First-principles data

Crystal & Symmetry & System & Functional & Remark & Highest-frequency Γ mode without LO–TO splitting [1/cm] \\
\hline
BaF$_4$Ge & Amm2 & - & r2SCAN & without LO-TO splitting & 399 \\
Cl$_6$K$_3$Sc & R-3 & +0.8% strain applied along the [0001] axis & HSE12 & without LO-TO splitting & 285 \\